First-principles data

compound  system  functional  remark  result
an O vacancy with added H near the interface of orthorhombic HfO2(100) on amorphous SiO2  0.7 Å into the orthorhombic HfO2 from interface 1  HISS  one site in one model; the defect moves or rebonds away from this site; the passivant doesn't stay bonded at the defect; its depth differs with its charge; not checked against measurements  binding energy Eb referenced to an isolated H atom, positive for a bound state, with the defect charge unchanged at +2 -0.11 eV; binding energy (positive if bound) relative to a free H atom (Fermi level at the VBM of orthorhombic HfO2) 6.30 eV; binding energy (positive if bound) relative to a free H atom (Fermi level at mid-gap of orthorhombic HfO2) 2.84 eV
P on Si's site with added H near the interface of SiO2 on the polar faces of 4H-SiC  0.8 Å into the 4H-SiC from interface 1, the Si face, (0001), of 4H-SiC against SiO2  r²SCAN  one site in one model; not checked against measurements  binding energy Eb referenced to an isolated H atom, positive for a bound state, with the defect charge unchanged at +1 2.58 eV; binding energy relative to an isolated H atom (positive if bound) with the Fermi level at the 4H-SiC valence band maximum 3.00 eV; binding energy relative to an isolated H atom with the Fermi level at midgap of 4H-SiC (positive = bound) 2.58 eV
N vacancy with added H near the interface of Si3N4 on the polar faces of GaN  Si3N4/GaN interface 1, gallium-polar (0001) orientation of the GaN, 1.4 Å into the GaN  HISS  one site in one model; the passivant doesn't stay bonded at the defect; the defect moves or rebonds away from this site; its depth differs with its charge; not checked against measurements  binding energy Eb referenced to an isolated H atom, positive for a bound state, with the defect charge unchanged at +1 2.54 eV; binding energy Eb referenced to an isolated H atom, positive for a bound state, with the defect charge unchanged at 0 3.38 eV
C substituting for O together with added H near the amorphous SiO2/amorphous InGaZnO4 interface (structural model 2)  3.4 Å into the a-InGaZnO4 from interface 2  r²SCAN  one site in one model; includes a wider rearrangement of the stack; an unsure charge correction; its depth differs with its charge; the passivant doesn't stay bonded at the defect; not checked against measurements  energy required to remove the H atom to a free atom, with the Fermi level at the VBM of amorphous InGaZnO4 4.37 eV; energy required to remove the H atom to a free atom, with the Fermi level at midgap of amorphous InGaZnO4 3.62 eV
C_O + H near the interface of amorphous Al2O3 on amorphous InGaZnO4  1.2 Å into the a-InGaZnO4 from interface 1  r²SCAN  one site in one model; includes a wider rearrangement of the stack; an unsure charge correction; its depth differs with its charge; the passivant doesn't stay bonded at the defect; not checked against measurements  binding energy Eb referenced to an isolated H atom, positive for a bound state, with the defect charge unchanged at +6 1.77 eV; energy required to remove the H atom to a free atom, with the Fermi level at the VBM of amorphous InGaZnO4 4.12 eV; energy required to remove the H atom to a free atom, with the Fermi level at midgap of amorphous InGaZnO4 3.36 eV; binding energy with respect to atomic H (positive = exothermic binding) at EF = EC of amorphous InGaZnO4 3.32 eV
B_Si–H complex near the SiO2/Si(001) interface (model 3)  at a depth of 7.7 Å in the Si from interface 1  HSE06  one site in one model; not checked against measurements  binding energy Eb referenced to an isolated H atom, positive for a bound state, with the defect charge unchanged at -1 1.02 eV; binding energy Eb with respect to a free H atom (EF at the Si VBM, Eb > 0 if bound) 2.29 eV; H binding energy with respect to the isolated atom, Fermi energy at the centre of the Si band gap (positive if binding is favourable) 1.73 eV; BE relative to gas-phase atomic H (EC − EF = 0 in Si, positive = favorable binding) 1.17 eV
near-interfacial V_O defect with one H atom added, a-ZrO2 on a-Al2O3  1.9 Å into the a-Al2O3 from interface 1  HSE06  one site in one model; includes a wider rearrangement of the stack; not checked against measurements  binding energy Eb referenced to an isolated H atom, positive for a bound state, with the defect charge unchanged at +1 4.11 eV; binding energy with respect to atomic H (positive = exothermic binding) at EF = EC of amorphous ZrO2 2.02 eV